SiMe2(NMe2)2 adsorbed on β-Si3N4(0001) with 6.0 F and 6.0 NH per nm² (coverage 0.67 per nm², intact) was studied in r²SCAN+rVV10, where its Q_Bader(adsorbate), net equals 0.04 e and its vacuum level shift ΔE_vac due to adsorption equals -0.19 eV.
PCl3 adsorbed on bare NiSi(010), in the setting Pnma, whose b is the shortest axis (coverage 0.89 per nm², intact) was studied in r²SCAN+rVV10 (remark: the thin slab distorts; the surface is metastable, as it has a lower form; at best metastable, as a reacted form is lower in r2SCAN+rVV10), where its Q_Bader(adsorbate), net equals -1.02 e and its Φ(with adsorbate) − Φ(without adsorbate) equals 0.27 eV.
Within r²SCAN+rVV10, RuO4 adsorbed on amorphous Si2N2O with 1.7 NH2, 3.4 OH and 3.4 NH per nm² (coverage 0.85 per nm², intact) (remark: the gap nearly closes, so it's sensitive to the cell and method; one small patch, and a learned potential made the glass; the surface is metastable, as it has a lower form; at best metastable, as a reacted form is lower in r2SCAN+rVV10) is found to have a Q_Bader(adsorbate), net of -0.08 e and a vacuum level shift ΔE_vac due to adsorption of 0.20 eV.
Ru(C2H5)Cp(CO)2 adsorbed on Ru(0001) precovered with 1.3 (Cp) per nm² (1.59 nm² cell) was studied in rev-vdW-DF2, where its adsorbate net charge from Bader charge analysis equals -0.86 e, its change in surface work function after adsorption equals -0.48 eV and its largest harmonic frequency of the adsorbed species equals 3159 cm^-1.
Si(OEt)4 adsorbed on a free monolayer of h-BN (coverage 0.74 per nm², intact) was studied in r²SCAN+rVV10, where its Q_Bader(adsorbate), net equals -0.02 e and its vacuum level shift ΔE_vac due to adsorption equals -0.49 eV.
Within rev-vdW-DF2, Mo(CH3C(O)CC(CH3)O)(acac) adsorbed on Mo(110) (acac: acetylacetonate) is found to have an adsorbate net charge from Bader charge analysis of -2.58 e, a ΔWF on adsorption, 1.75 nm² per adsorbate of -0.94 eV and a largest harmonic frequency of the adsorbed species of 3059 cm^-1.
Within rev-vdW-DF2, Ir(MeCp) adsorbed on Ir(111) precovered with 5.0 O per nm² (1.61 nm² cell) is found to have an adsorbate net charge from Bader charge analysis of 0.44 e, a change in surface work function after adsorption of -1.07 eV and a largest harmonic frequency of the adsorbed species of 3154 cm^-1.
Within r²SCAN+rVV10, HCl on OCH3-functionalized α-cristobalite SiO2(101) (4.9 OCH3 per nm²) (coverage 0.61 per nm², intact) is found to have a Q_Bader(adsorbate), net of -0.04 e and a vacuum level shift ΔE_vac due to adsorption of 0.38 eV.
Within rev-vdW-DF2, c-[CH2CH2CH2CH2CH2CH] adsorbed on Mo5Si3(110) with Si termination is found to have an adsorbate net charge from Bader charge analysis of -0.57 e, a ΔWF on adsorption, 1.01 nm² per adsorbate of -0.49 eV and a largest harmonic frequency of the adsorbed species of 2968 cm^-1.
N2H4 adsorbed on hydroxylated anatase TiO2(001), with 4.7 terminal OH per nm² (coverage 0.78 per nm², intact) was studied in r²SCAN+rVV10 (remark: the real surface's reconstruction is left out), where its Q_Bader(adsorbate), net equals 0.18 e and its vacuum level shift ΔE_vac due to adsorption equals -0.87 eV.
SbBr3 adsorbed on bare Cu(111) (coverage 1.14 per nm², intact) was studied in r²SCAN+rVV10 (remark: at best metastable, as a reacted form is lower in r2SCAN+rVV10), where its Q_Bader(adsorbate), net equals -0.36 e and its Φ(with adsorbate) − Φ(without adsorbate) equals -1.19 eV.
AlI2 adsorbed on the Al-terminated Al3Ti(110) surface was studied in rev-vdW-DF2, where its adsorbate net charge from Bader charge analysis equals -0.71 e, its ΔWF on adsorption, 1.4 nm² per adsorbate equals 0.17 eV and its largest harmonic frequency of the adsorbed species equals 310 cm^-1.